Computed values

r2SCAN meta-GGA run on interstitial O near the interface of amorphous SiO2 on amorphous InGaZnO4, 3.2 Å into the amorphous InGaZnO4 from interface 2, bonded to 2 In + 1 O at charge +1, bonded to 3 In + 1 Zn at charge -2, Fermi level at the VBM of amorphous InGaZnO4, against O2 molecules (remark: one site in one model; not checked against measurements) finished: ΔEf, charge state -1 = 2.31 eV, ΔEf, charge state -2 = 3.08 eV
RPBE//rev-vdW-DF2 run on SiHBr2–TiSi2(131) adsorption system (Strukturbericht C54 substrate, Si/Ti termination, Miller indices in the a < b < c setting) (remark: the same calculation in rev-vdW-DF2 missed its lab check; some starts fell apart, so it may be short-lived) finished: reaction energy to form it from the gases HBr, SiH4 and H2 = -2.56 eV
RPBE//rev-vdW-DF2 run on adsorbed BHN(C(CH3)(NCH3))(CH3) on the (111) surface of rhodium (remark: the same calculation in rev-vdW-DF2 missed its lab check; some starts fell apart, so it may be short-lived) finished: formation energy ΔEf with respect to gaseous BH3, NH3, CH4 and H2 = 3.55 eV
HSE06 hybrid DFT run on F_O defect in a-In-Ga-Zn-O with a cation ratio of In:Ga:Zn = 3:2:1, O site originally coordinated by two Ga (1.98, 2.11 Å) and two In (2.12, 2.19 Å), Fermi level at the CBM, relative to ½F2 and ½O2 (remark: a learned potential made the glass; not checked against measurements; one site in one model; in a larger cell the conduction band may take its electrons) finished: ΔEf (charge -1) = 1.05 eV
r²SCAN+rVV10//rev-vdW-DF2 run on CH2C(ads) on IrSi(011) (b < a < c setting) with outermost Si layer (remark: the same calculation in rev-vdW-DF2 missed its lab check) finished: E_f (vs. CH4(g), H2(g)) = 2.74 eV
optB88-vdW//rev-vdW-DF2 run on SiF2CH3 adsorbed on Si-terminated NiSi2(111) (remark: the same calculation in rev-vdW-DF2 missed its lab check) finished: formation energy ΔEf with respect to gaseous CH4, SiH4, HF and H2 = -3.18 eV
HSE06 hybrid DFT run on interstitial H near the interface of Al2O3 on GaN(0001), 4.6 Å into the amorphous Al2O3 from interface 2, the N face, (000-1), of GaN against Al2O3, bonded to 1 O at charge +1, bonded to 1 Al at charge -1, Fermi level at the VBM of GaN, against H2 molecules (remark: one site in one model; its depth differs with its charge; not checked against measurements) finished: ΔEf, charge state +1 = -2.15 eV
rev-vdW-DF2 run on Ir(C2H4)Cp adsorbed on Al/Ir-terminated IrAl(110) (remark: this method missed its lab check) finished: reaction energy of formation from solid iridium, gaseous CH4 and gaseous H2 = 6.81 eV